According to r2SCAN+D4, 2H-carborundum in P63mc, no. 186 (+3% [1-100]/[11-20] shear strain) has a total energy per atom referenced to zero strain of 6.193 meV per atom and a shearing stress (τ) of 6.440 GPa.
At the BLYP+U level, aluminium orthovanadate in F-43m, no. 216 (ε_biax = +2% in the (001) plane, all other strains zero) shows a total energy per atom referenced to zero strain of 10.13 meV per atom and a direction-averaged in-plane stress σ_ip (positive for tension) of 3.593 GPa.
At the r2SCAN level, Cs3Au2I in Immm, no. 71 (-1% [001] uniaxial strain) shows a total energy per atom referenced to zero strain of 0.122 meV per atom and a uniaxial stress (+ tensile, − compressive) of -0.073 GPa.
At the AM05 level, In4Al2AsSb5 in P3m1, no. 156 (+2% equibiaxial strain in (0001)) shows a total energy per atom referenced to zero strain of 7.408 meV per atom and a direction-averaged in-plane stress σ_ip (positive for tension) of 1.811 GPa.
At the r2SCAN+rVV10 level, TiNiGe in Pnma (+1.5% biaxial strain in the (001) plane, other dimensions held) shows a total energy per atom referenced to zero strain of 7.194 meV per atom and a direction-averaged in-plane stress σ_ip (positive for tension) of 5.460 GPa.
At the PET-OMat-S (machine-learned potential) level, Cr2FeAl in Pmmm, no. 47 (-2.4% equibiaxial strain in (001)) shows a total energy per atom referenced to zero strain of 12.08 meV per atom and a direction-averaged in-plane stress σ_ip (positive for tension) of -7.340 GPa.
According to MACE-MPA-0 (machine-learned potential), lithium zinc orthophosphate in I-4, no. 82 (-1% [100] uniaxial strain) has a total energy per atom referenced to zero strain of 0.230 meV per atom and a uniaxial stress (+ tensile, − compressive) of -0.580 GPa.
According to Stillinger-Weber (force field), zinc-blende CdS in F-43m (+0.8% uniaxial strain along [111]) has a total energy per atom referenced to zero strain of 0.548 meV per atom and a uniaxial stress (+ tensile, − compressive) of 0.885 GPa.
According to CHGNet 0.3.0 (machine-learned potential), Sn5GeSi3C3 in Cm, no. 8 (+1% equibiaxial strain in (010)) has a total energy per atom referenced to zero strain of 1.176 meV per atom and a direction-averaged in-plane stress σ_ip (positive for tension) of 0.925 GPa.
According to GAM, La3YS6 in P3m1, no. 156 (ε_biax = -1.5% in the (11-20) plane, all other strains zero) has a total energy per atom referenced to zero strain of 5.973 meV per atom and a direction-averaged in-plane stress σ_ip (positive for tension) of -1.875 GPa.
According to MS1, ilmenite-type magnesium titanium trioxide (-3% [0001] uniaxial strain) has a total energy per atom referenced to zero strain of 7.338 meV per atom and a uniaxial stress (+ tensile, − compressive) of -7.570 GPa.
According to r2SCAN+D3(BJ), cinnabar (HgS) in P3221 (+1.5% uniaxial strain along [0001]) has a total energy per atom referenced to zero strain of 0.637 meV per atom and a uniaxial stress (+ tensile, − compressive) of 0.595 GPa.